Calculated properties

At the HSEsol level, RuCuBi2O6 (space group R3) (remark: not the ground state) shows a largest spin moment on one atom of 1.642 μB.